Simulation summary

crystal & symmetry & system & functional & result \\
\hline
Cu5S3 & R-3m & (0001) surface & DFT-PBEsol & surface energy 0.19 J m-2 \\
Zr18O4N17 & C2/m, #12 & - & DFT-PBEsol & shear modulus μ 118 GPa; modulus of elasticity 296 GPa \\